DFT results

A surface Ga atom (bonded to 3 N, and to O of the adsorbate; level with the adsorbate-free surface's top heavy atom) beside intact adsorbed CoCp(CO)2 on pristine GaN (10-10) facet (coverage 1.01 per nm²) was studied in PBEsol ΔSCF on r²SCAN+rVV10 geometries (remark: its lab check passed, but had no case like this; its calibration, in a metal, may not carry over), where its Ga 2p3/2 core-level binding energy (CLBE, from the surface's pre-adsorption vacuum level, aligned to one measured peak) equals 1121.95 eV.